DFT results

Calculations on HgZnSeTe (R3m, No. 160) with PET-MAD-S 1.6 (machine-learned potential) yield a lowest optical phonon frequency at Γ (imaginary shown as negative) of 30.84 cm-1.